| Compound | Symmetry | System | Functional | Remark | Quadrupole coupling eQVzz/h of ⁹¹Zr [MHz] | Field-gradient asymmetry η | Net spin on the atom (in its Voronoi cell) [electrons] | Net s spin on the atom (in its PAW sphere) [electrons] | Net d spin on the atom (in its PAW sphere) [electrons] | Net f spin on the atom (in its PAW sphere) [electrons] |
|---|---|---|---|---|---|---|---|---|---|---|
| monoclinic ZrO2 | P21/c | Hf on Zr's site next to N on O's site, charge 0, spin 1/2, on the O site with 3 Zr at a mean 2.09 Å, about C1 symmetry, nucleus: Zr with 6 O at 2.04 to 2.27 Å and 1 N at 2.20 Å, 2.2 Å from the atom with the most spin | HSE06 | this charge is never the stable one | -28.5 | 0.67 | -0.007 | -0.003 | -0.008 | 0.001 |